BiSb3SeTe5, P on the Te site (P_Te) (site 1 of 5) in a sheet, 10% P by r2SCAN+D4 → work function 5.14 eV
CuY (space group Pm-3m), (110) facet, 12.1 Å film by r²SCAN → work function 3.25 eV
NbPS (space group Immm), (001) facet, 17.9 Å film by r2SCAN+rVV10 → work function 5.20 eV
ZnPbO2 (space group P4mm), free-standing 2D crystal, 4 layers by LDA (remark: doubtful) → work function 4.54 eV